hexagonal RbZnP(11-20) slab in No. 187, film thickness 8.1 Å by LDA → CBM depth below vacuum 2.34 eV
tetragonal TlAlPo2(101) slab in No. 140, film thickness 10.7 Å by SCAN+rVV10 → CBM depth below vacuum 3.79 eV
trigonal KGeO6I(11-20) slab in No. 149, film thickness 7.6 Å by HSE06 → CBM depth below vacuum 4.86 eV
CsBr, (10-10) film, about 13 Å thick, with Rb for the outermost Cs by PBEsol → CBM depth below vacuum 1.19 eV
cubic Ca2RuH6(111) slab in No. 225, film thickness 8.2 Å by HSE06 → CBM depth below vacuum 0.85 eV
Li2SrSnSe4 in I-42m, (100) surface, 3.5 Å film by r²SCAN → CBM depth below vacuum 3.84 eV
tetragonal Ra2GeO4(001) slab in No. 139, film thickness 20.0 Å by HSE12s → CBM depth below vacuum 0.67 eV
Ge2SnF8, neutral Sn-on-Ge antisite in a sheet, 33-atom cell by HISS (remark: doubtful) → CBM depth below vacuum 2.47 eV
orthorhombic ZrSnTe4(110) slab in No. 74, film thickness 8.4 Å by HSE06 (remark: doubtful: this k-mesh is coarse for a metal) → CBM depth below vacuum 5.44 eV
Mg2AgAlS4 in I-42m, (100) surface, 8.5 Å film by r²SCAN+rVV10 → CBM depth below vacuum 4.56 eV
Pt3S2Te3Se, sheet by AM05 (remark: doubtful) → CBM depth below vacuum 4.45 eV
rhombohedral LiAuH2(11-20) slab in No. 166, film thickness 11.0 Å by PBEsol → CBM depth below vacuum 4.00 eV